## Al2ZnNi2 (P4/mbm)
r2SCAN results
shear modulus: 72.2 GPa
Young's modulus E: 186 GPa
Poisson's ratio ν: 0.29
crystal density: 6.18 g/cm^3
modulus of hydrostatic compression: 146 GPa
elastic anisotropy (universal index): 0.44

## Al2PdHf2 (P4/mbm)
r2SCAN results
average QTAIM charge of Hf: 1.19 e
average QTAIM charge of Pd: -2.65 e
average QTAIM charge of Al: 0.14 e

## BaMg4AgIn2 (R-3m)
r2SCAN results
average QTAIM charge of Ba: 1.10 e
average QTAIM charge of Mg: 1.30 e
average QTAIM charge of Ag: -2.07 e
average QTAIM charge of In: -2.11 e

## YNbO4 (yttrium niobate) (C2/m)
r2SCAN results
mean Bader basin volume V_Bader of Y: 13.3 Å3
mean Bader basin volume V_Bader of Nb: 9.5 Å3
mean Bader basin volume V_Bader of O: 16.6 Å3

## C20H30Li2N2O12 (P-1)
r2SCAN+rVV10 results
minimum oxygen–hydrogen bond distance d_min: 0.98 angstrom
minimum nitrogen–hydrogen bond distance d_min: 1.02 angstrom
minimum carbon–hydrogen bond distance d_min: 1.08 angstrom
minimum carbon–oxygen bond distance d_min: 1.26 angstrom
first-neighbor distance r(C–C): 1.39 angstrom
minimum lithium–oxygen bond distance d_min: 1.90 angstrom

## MgNiCuIn (F-43m)
r2SCAN results
volume: 15 Å3/atom

## Bi4SnIn3 (C2/m)
r2SCAN+rVV10 results
average QTAIM charge of In: 0.15 e
average QTAIM charge of Sn: -0.03 e
average QTAIM charge of Bi: -0.11 e

## Ti4ZnPN2 (P-6m2)
r2SCAN results
unscreened plasma energy of the conduction electrons: 3.05 eV
minimum unscreened plasma energy over polarizations: 2.29 eV
ħω of the lowest plasmon: 16.21 eV
total solar absorptance of an opaque surface: 43 %
luminous transmittance of a 10 nm thick film: 23 %
hyperbolic bandwidth: 0.00 eV

## W3Y2Ba6O18 (R-3m)
r2SCAN results
density-of-states mass of conduction electrons: 6.7 m_e
effective density of states in the conduction band at 300 K: 4.3e+20 per cm³
ΔE to next CB: 0.05 eV
effective mass of holes: 4.1 m_e
hole density-of-states effective mass: 5.2 m_e
N_v at 300 K: 3e+20 per cm³

## Cu4ZrSi2 (P42/mnm)
r2SCAN results
density of states at the Fermi level: 0.33 per eV per atom

## Sn7TiO16 (Immm)
HSE06 results
calculated E_g (with SOC): 3.39 eV

## ZnNi6P (R-3m)
r2SCAN results
interband imaginary permittivity ε″ at 0.5 eV: 89
interband imaginary permittivity ε″ at 0.75 eV: 55
interband imaginary permittivity ε″ at 1 eV: 37
interband imaginary permittivity ε″ at 1.25 eV: 28
interband imaginary permittivity ε″ at 1.5 eV: 22
interband imaginary permittivity ε″ at 2 eV: 18

## Cu2SrSe2 (Fddd)
r2SCAN results
ΔH_f: -0.9 eV/atom

## C10H13Cl3S2Se (P-1)
r2SCAN + spin-orbit coupling results
valence-band spin splitting: 0.00 meV
linear-in-k valence-band spin-splitting parameter: 0.00 eV Å
SOC-induced conduction-band spin splitting: 0.00 meV
spin-splitting parameter α of the conduction band: 0.00 eV Å

## InMgHo (P-62m)
r2SCAN results
minimum magnesium–indium bond distance d_min: 2.89 angstrom
minimum holmium–indium bond distance d_min: 3.21 angstrom

## Sn2Cs2O3 (I213)
r2SCAN+rVV10 results
electron band mass: 0.98 m_e

## Ni5CeB2 (Immm)
r2SCAN results
reflectance at a wavelength of 450 nm: 60 %
reflectance at a wavelength of 550 nm: 63 %
reflectance at a wavelength of 633 nm: 65 %
reflectance at a wavelength of 650 nm: 65 %

## CsSi (cesium monosilicide) (P-43n)
r2SCAN results
shear modulus: 5.7 GPa
Young's modulus E: 15.0 GPa
Poisson's ratio ν: 0.31
crystal density: 3.39 g/cm^3
modulus of hydrostatic compression: 13.4 GPa
elastic anisotropy (universal index): 0.30

## Hf3TiP4 (P3m1)
r2SCAN results
interband imaginary permittivity ε″ at 3 eV: 9.9
interband imaginary permittivity ε″ at 5 eV: 9.8

## Sc2ZrN2 (R-3m)
r2SCAN results
optical dielectric constant (real part, 633 nm): -2.3
Im(ε) at 633 nm: 12

## Au2CuLi (P4/mmm)
r2SCAN results
electric field gradient V_zz at Li: -0.01 ×10²¹ V/m²
electric field gradient V_zz at Cu: -1.18 ×10²¹ V/m²
EFG asymmetry parameter η at the Cu site: 0.00
modulus of the copper nuclear quadrupole coupling e²Qq/h: 6.26 MHz
highest-frequency Cu NQR line: 3.13 MHz

## Na2Sb4O7 (C2/c)
HSE06 results
calculated minimum vertical gap between the valence and conduction bands: 4.25 eV
calculated E_g (with SOC): 4.03 eV
calculated lowest direct bandgap including spin-orbit interaction: 4.24 eV

## GeO2 (C2)
r2SCAN results
second-order elastic constant C44: 17.5 GPa
second-order elastic constant C55: 20.3 GPa
second-order elastic constant C66: 12.6 GPa
second-order elastic constant C15: 0.0 GPa
second-order elastic constant C25: -9.0 GPa
second-order elastic constant C35: -3.4 GPa

## Cs2TeI2Br4 (I4/mmm)
r2SCAN+rVV10 results
valence-band hole effective mass within the ab plane: 1.6 m_e
hole effective mass along the c axis: 0.60 m_e

## Sc6Y2O (I4/mmm)
r2SCAN results
ρλ along the worst axis: 40.6 ×10⁻¹⁶ Ω m²

## PuTe2O6 (P21/c)
r2SCAN shifted to the HSE06 gap results
refractive index at 589 nm for light polarized nearly perpendicular to the ab plane: 2.13
refractive index for 589 nm light polarised parallel to the b-axis: 2.19
n (λ = 589 nm, E at 6° to a): 2.25

## CuPdCe2Sb4 (P-4m2)
r2SCAN+rVV10 results
ΔH_f: -0.9 eV/atom

## C2H3CuN4 (P21/c)
r2SCAN+rVV10 results
mean Bader basin volume V_Bader of Cu: 14.8 Å3
mean Bader basin volume V_Bader of C: 6.7 Å3
mean Bader basin volume V_Bader of N: 12.8 Å3
mean Bader basin volume V_Bader of H: 4.1 Å3

## MoMn2Sr3O9 (P-3m1)
r2SCAN results
magnetic ordering (Curie) temperature: 323 K
T_MF: 666 K
T_CW: 666 K
bandwidth of the spin-wave dispersion: 177 meV

## CrMgB4 (I-4m2)
r2SCAN results
Cr 3d PDOS at E_F (states/eV/Cr atom): 0.85
B 2p PDOS at E_F (states/eV/B atom): 0.097

## Cm2Cl5 (C2/c)
r2SCAN results
volume: 25 Å3/atom

## CuAg5F8 (R3m)
HSE06 results
calculated bandgap energy: 0.0 eV